Calculated properties

Formula & Space group & Functional & Result \\
\hline
Hf6Zn5In & Immm & DFT-r2SCAN & ⟨q_Bader⟩(Hf) 0.99 e; ⟨q_Bader⟩(Zn) -0.98 e; ⟨q_Bader⟩(In) -1.03 e \\
Zr2Ta3Si4 & No. 14 & DFT-r2SCAN & ⟨q_Bader⟩(Zr) 1.45 e; ⟨q_Bader⟩(Ta) 0.78 e; ⟨q_Bader⟩(Si) -1.31 e \\
Tb2Fe12P7 & No. 6 & DFT-r2SCAN & ⟨q_Bader⟩(Tb) 1.55 e; ⟨q_Bader⟩(Fe) 0.39 e; ⟨q_Bader⟩(P) -1.11 e \\
Y2NiPt4Ga3 & No. 115 & DFT-r2SCAN & ⟨q_Bader⟩(Y) 1.85 e; ⟨q_Bader⟩(Ni) 0.02 e; ⟨q_Bader⟩(Pt) -1.26 e; ⟨q_Bader⟩(Ga) 0.44 e \\
CsRbSiTeSe2 & No. 12 & r2SCAN+rVV10 & ⟨q_Bader⟩(Cs) 0.79 e; ⟨q_Bader⟩(Rb) 0.81 e; ⟨q_Bader⟩(Si) 1.83 e; ⟨q_Bader⟩(Te) -0.91 e; ⟨q_Bader⟩(Se) -1.26 e \\
GaBi2 & No. 191 & r2SCAN+rVV10 & ⟨q_Bader⟩(Ga) 0.07 e; ⟨q_Bader⟩(Bi) -0.04 e \\
La2IrCu3 & No. 69 & DFT-r2SCAN & ⟨q_Bader⟩(La) 1.50 e; ⟨q_Bader⟩(Ir) -1.49 e; ⟨q_Bader⟩(Cu) -0.51 e \\
Rb2CeU3O12 & No. 166 & DFT-r2SCAN & ⟨q_Bader⟩(Rb) 0.93 e; ⟨q_Bader⟩(Ce) 2.44 e; ⟨q_Bader⟩(U) 3.03 e; ⟨q_Bader⟩(O) -1.11 e \\